We ran DFT-r2SCAN on Bi substituting for W in ZnWO4 (P2/c) (1 in 8) and found that its calculated largest eigenvalue gap in the neighborhood of the Fermi level is 2.414 eV and its calculated energy gap between occupied and unoccupied states is 0.000 eV.
When a neutral Ba interstitial in Ba2Pd3AgSb4 (P-4m2) (30-atom cell, from the pure elements) is calculated with optB88-vdW (remark: doubtful: it includes the strain energy of another functional's geometry), the E_f is 4.36 eV.
We ran r²SCAN+rVV10 on Sn substituting for Ca in CaAl2O4 (P21/m) (1 in 4) and found that its calculated largest eigenvalue gap in the neighborhood of the Fermi level is 3.439 eV and its calculated energy gap between occupied and unoccupied states is 3.439 eV.
We ran HSE06+D3(BJ) on substitutional bismuth on the arsenic site (Bi(As)) in β-diarsenic tritelluride (No. 166) (1 of 14 replaced) and found that its energy of substitution is -0.42 eV.
We ran mBEEF on NaGdS2 (R-3m) and found that its largest local spin magnetic moment μ_spin is 6.839 Bohr magnetons.
We ran DFT-HSE06 on Ge substituting for Cu in Ti4Cu2O (Fd-3m) (1 in 8) and found that its electronic DOS in a window of about ±0.4 eV centered on the Fermi energy is 0.374 states/eV per atom, its spin polarization near EF is -11.59 %, its total magnetic moment per cell is 5.813 Bohr magnetons and its largest local spin magnetic moment μ_spin is 0.576 Bohr magnetons.
We ran DFT-PBEsol on the Cu5Ta (1 1 0) surface (No. 123) (3.8 Å thick) and found that its work function Φ is 4.52 eV.
When Be6S5Se (No. 157) is calculated with DFT (LDA), the electron effective mass is 0.52 m_0.